Calculated properties

MgSbSe2Br, (110) film, about 11 Å thick (on the ordered crystal's own axes), with I for the outermost Br
functional: HSE
electron affinity (EA): 3.96 eV

TaSe3 in P21/m, Pt substituting for Ta (site 2 of 2), 1 in 8
functional: rev-vdW-DF2
mean density of states in a window of roughly ±0.4 eV centred on EF: 0.298 states/eV per atom

Pt5Pd (110) surface in P4/mmm, 3.9 Å film
functional: r²SCAN
⟨dNN⟩: 2.697 Å
slab thickness between the outermost nuclei: 1.968 Å
closest atom–atom distance: 2.661 Å

InGaBP3 (010) surface in Cm, 3.7 Å film
functional: LDA
ionization potential: 5.64 eV